Relaxed structures from a DFT study of a free-standing (111) film of 5 cation layers cut from cubic (fluorite, Fm-3m) CeO2; with 3 × (O replaced by NH) on each face per 51 Å² cell

They can include metastable forms, forms that only their symmetry keeps from distorting, and reference structures, such as a clean host or a free molecule. Many lattices were held, and may come from another functional. Learned potentials proposed many of the starting structures, and made any amorphous part.

A film (20 Ce, 6 H, 6 N and 34 O atoms), relaxed in r2SCAN+rVV10:
66
Lattice="7.6747 0 0 3.8374 6.6465 0 0 0 30.6" pbc="T T F"
H 3.84 0.038 7.011
H 1.952 3.31 7.011
H 5.73 3.31 7.01
N 3.84 0.014 8.04
N 1.928 3.324 8.039
N 5.751 3.323 8.039
O 0.002 0.004 8.264
Ce 1.9 1.1 9.044
Ce 5.781 1.1 9.044
Ce 7.677 4.436 9.035
Ce 3.84 4.462 9.044
O 3.84 2.22 9.838
O 7.677 2.253 9.829
O 5.787 5.526 9.829
O 9.567 5.526 9.829
O 1.909 1.105 11.359
O 5.77 1.104 11.36
O 3.839 4.449 11.36
O 7.677 4.435 11.395
Ce 3.839 2.219 12.154
Ce 7.676 2.223 12.169
Ce 5.761 5.541 12.169
Ce 9.592 5.541 12.17
O 3.837 0.014 12.945
O 1.928 3.32 12.945
O 5.749 3.321 12.944
O 0.002 0.004 12.957
O 3.84 2.219 14.521
O 7.674 2.223 14.517
O 5.761 5.537 14.517
O 9.59 5.538 14.513
Ce 0.002 0.002 15.3
Ce 3.836 0.004 15.3
Ce 1.92 3.323 15.3
Ce 5.755 3.324 15.3
O 1.917 1.108 16.079
O 5.758 1.103 16.083
O 3.833 4.437 16.083
O 7.679 4.435 16.087
O 5.754 3.323 17.643
O 0.008 0.005 17.656
O 3.828 0.007 17.655
O 1.919 3.313 17.655
Ce 1.918 1.108 18.445
Ce 5.755 1.104 18.431
Ce 3.833 4.433 18.431
Ce 7.677 4.433 18.43
O 3.848 2.222 19.241
O 7.662 2.222 19.24
O 5.755 5.525 19.24
O 9.592 5.539 19.205
O 1.917 1.107 20.762
O 5.755 1.074 20.771
O 3.807 4.447 20.771
O 7.702 4.447 20.771
Ce 3.857 2.226 21.556
Ce 7.651 2.227 21.556
Ce 5.754 5.511 21.556
Ce 9.592 5.537 21.565
O 5.755 3.322 22.336
N 0.006 0.003 22.561
N 3.828 0.003 22.561
N 1.917 3.313 22.561
H 0.027 0.016 23.59
H 3.805 0.016 23.589
H 1.916 3.288 23.589

A film (20 Ce, 6 H, 6 N and 34 O atoms), relaxed in r2SCAN+rVV10:
66
Lattice="7.6747 0 0 3.8374 6.6465 0 0 0 30.6" pbc="T T F"
H 5.753 3.36 7
H 3.864 6.632 7
H 7.642 6.631 7
N 5.753 3.334 8.029
N 3.842 6.645 8.029
N 7.664 6.644 8.029
O 9.591 3.325 8.252
Ce 1.916 1.136 9.033
Ce 5.753 1.11 9.024
Ce 3.813 4.421 9.033
Ce 7.694 4.421 9.034
O 3.863 2.201 9.819
O 7.643 2.202 9.819
O 5.754 5.54 9.827
O 9.59 5.573 9.819
O 1.916 1.122 11.348
O 3.823 4.426 11.348
O 5.754 1.109 11.384
O 7.683 4.426 11.351
Ce 5.754 5.54 12.143
Ce 3.838 2.215 12.157
Ce 7.669 2.215 12.159
Ce 9.59 5.543 12.159
O 1.919 3.323 12.946
O 5.751 3.334 12.933
O 3.844 6.642 12.934
O 7.663 6.645 12.933
O 3.84 2.213 14.509
O 7.667 2.217 14.502
O 5.758 5.537 14.509
O 9.587 5.543 14.502
Ce 3.832 0.002 15.289
Ce 1.919 3.322 15.288
Ce 5.751 3.325 15.289
Ce 3.838 6.645 15.287
O 1.91 1.111 16.068
O 5.761 1.103 16.072
O 3.829 4.436 16.068
O 7.679 4.427 16.076
O 3.826 0.028 17.635
O 5.724 3.316 17.634
O 3.846 6.64 17.638
O 1.946 3.306 17.652
Ce 1.913 1.106 18.431
Ce 5.757 1.105 18.409
Ce 3.834 4.434 18.431
Ce 7.677 4.427 18.415
O 7.657 2.205 19.181
O 5.756 5.536 19.213
O 9.592 5.556 19.181
O 3.849 2.207 19.286
N 7.719 4.404 20.75
O 1.853 1.11 20.789
O 5.825 1.064 20.792
O 3.8 4.485 20.79
Ce 7.642 2.294 21.495
Ce 5.853 5.479 21.503
Ce 9.506 5.523 21.493
Ce 3.849 2.206 21.557
O 3.839 0.011 22.319
O 5.744 3.312 22.318
N 1.931 3.312 22.573
N 4 6.565 22.92
H 0.651 0.556 23.558
H 9.545 3.35 23.6
H 3.661 5.856 23.578

A film (20 Ce, 6 H, 6 N and 34 O atoms), relaxed in r2SCAN+rVV10:
66
Lattice="7.6747 0 0 3.8374 6.6465 0 0 0 30.7" pbc="T T F"
H 3.835 0.036 7.003
H 1.945 3.308 7.003
H 5.724 3.307 7.003
N 3.835 0.01 8.032
N 1.923 3.321 8.032
N 5.746 3.32 8.032
O 7.672 0.001 8.253
Ce 1.893 1.096 9.036
Ce 5.775 1.096 9.036
Ce 7.671 4.432 9.027
Ce 3.834 4.458 9.036
O 3.834 2.217 9.829
O 7.672 2.249 9.821
O 5.781 5.524 9.821
O 9.562 5.524 9.822
O 1.904 1.102 11.351
O 5.764 1.102 11.351
O 3.834 4.446 11.352
O 7.671 4.432 11.388
Ce 3.834 2.217 12.145
Ce 7.671 2.221 12.161
Ce 5.755 5.538 12.162
Ce 9.586 5.538 12.162
O 3.834 0.014 12.937
O 7.671 0.002 12.949
O 1.925 3.318 12.937
O 5.743 3.317 12.937
O 3.833 2.218 14.516
O 7.671 2.226 14.508
O 5.759 5.534 14.506
O 9.582 5.534 14.506
Ce 3.833 0.006 15.291
Ce 7.67 0.003 15.29
Ce 1.917 3.321 15.293
Ce 5.748 3.321 15.293
O 1.908 1.102 16.071
O 5.757 1.102 16.071
O 3.833 4.443 16.073
O 7.67 4.434 16.084
O 3.832 0.036 17.645
O 7.669 0.011 17.644
O 1.942 3.302 17.642
O 5.724 3.302 17.642
Ce 1.911 1.102 18.433
Ce 5.754 1.102 18.433
Ce 3.832 4.435 18.42
Ce 7.669 4.44 18.416
O 7.67 2.223 19.211
O 5.741 5.541 19.183
O 9.597 5.54 19.183
O 3.832 2.21 19.296
O 1.846 1.061 20.802
O 5.816 1.062 20.802
N 7.667 4.446 20.752
O 3.832 4.49 20.787
Ce 7.668 2.348 21.479
Ce 5.806 5.486 21.514
Ce 9.53 5.485 21.514
Ce 3.831 2.238 21.562
O 1.92 3.316 22.342
O 5.74 3.317 22.346
N 3.831 0.026 22.535
N 3.82 6.38 22.967
H 3.836 5.523 23.534
H 7.668 6.64 23.563
H 7.633 0.449 23.697

A film (20 Ce, 6 H, 6 N and 34 O atoms), relaxed in r2SCAN+rVV10:
66
Lattice="7.6747 0 0 3.8374 6.6465 0 0 0 30.7" pbc="T T F"
H 10.945 6.606 7.015
H 3.85 0.042 7.086
H 4.783 6.184 7.216
N 3.96 6.472 7.76
N 7.669 6.624 8.114
O 5.764 3.32 8.354
O 9.579 3.323 8.368
Ce 7.671 4.408 9.126
Ce 1.969 1.168 9.181
Ce 5.692 1.168 9.194
Ce 3.83 4.311 9.18
O 7.666 2.126 9.887
N 3.843 2.16 9.934
O 5.728 5.582 9.898
O 9.627 5.595 9.89
O 7.678 4.409 11.397
O 1.9 1.111 11.503
O 5.769 1.109 11.502
O 3.832 4.422 11.471
Ce 3.834 2.204 12.269
Ce 7.674 2.205 12.274
Ce 5.752 5.536 12.251
Ce 9.595 5.535 12.254
O 5.775 3.34 13.047
O 3.835 6.628 13.045
O 7.673 6.606 13.032
O 9.571 3.339 13.051
O 3.836 2.202 14.607
O 7.672 2.201 14.611
O 5.754 5.54 14.616
O 9.592 5.541 14.617
Ce 1.917 3.321 15.396
Ce 5.754 3.321 15.395
Ce 3.836 6.637 15.397
Ce 7.673 6.637 15.395
O 1.916 1.108 16.182
O 5.756 1.108 16.182
O 3.836 4.42 16.174
O 7.673 4.418 16.175
O 3.836 6.629 17.75
O 7.673 6.638 17.738
O 1.925 3.326 17.751
O 5.747 3.326 17.751
Ce 1.915 1.105 18.525
Ce 5.758 1.105 18.525
Ce 3.836 4.426 18.541
Ce 7.673 4.423 18.527
O 3.836 2.197 19.334
O 7.673 2.21 19.299
O 5.766 5.541 19.337
O 9.581 5.541 19.337
O 1.889 1.12 20.866
O 5.783 1.12 20.866
O 3.836 4.426 20.858
O 7.674 4.393 20.866
Ce 3.836 2.185 21.651
Ce 7.674 2.211 21.661
Ce 5.777 5.547 21.651
Ce 9.57 5.547 21.651
O 7.674 6.642 22.432
N 1.925 3.323 22.656
N 5.747 3.323 22.656
N 3.836 6.633 22.656
H 1.946 3.336 23.685
H 5.724 3.337 23.685
H 3.836 6.608 23.685
